First-principles data

HSE06 hybrid DFT run on c-BN, complex of hydrogen at an interstitial site and silicon at the boron position, charge +1, spin 1/2, about C3v symmetry, nucleus: H with 3 B at 1.60 Å, 1 Si at 1.63 Å and 3 N at 1.79 Å, part of the defect and with the most spin (remark: this charge is never the stable one) finished: isotropic ¹H HFCC a_iso = 1231 MHz, ¹H anisotropic hyperfine constant b (A∥ = a + 2b) = 11.3 MHz, N↑ − N↓ in the atom's Voronoi cell = 0.474 electrons, s-projected spin magnetization within the atom's PAW sphere = 0.306 electrons, Np↑ − Np↓ in the atom's PAW sphere = 0.007 electrons
PBEsol on HSE06 geometries run on m-HfO2, complex of hydrogen at an interstitial site and tungsten at the hafnium position, charge 0, spin 1/2, about C1 symmetry, nucleus: H with 1 W at 1.64 Å, part of the defect, 1.64 Å from the atom with the most spin finished: isotropic ¹H HFCC a_iso = -36.0 MHz, ¹H anisotropic hyperfine constant b (A∥ = a + 2b) = 9.39 MHz, N↑ − N↓ in the atom's Voronoi cell = 0.004 electrons
r2SCAN on HSE06 geometries run on α-Al2O3 in R-3c, No. 167, complex of hydrogen at an interstitial site and calcium at the aluminum position, charge -1, spin 1/2, about C1 symmetry, nucleus: H with 2 Al at 1.91 to 1.99 Å and 6 O at 1.98 to 2.15 Å, part of the defect and with the most spin (remark: this charge is never the stable one) finished: isotropic ¹H HFCC a_iso = 1428 MHz, ¹H anisotropic hyperfine constant b (A∥ = a + 2b) = 7.54 MHz, N↑ − N↓ in the atom's Voronoi cell = 0.653 electrons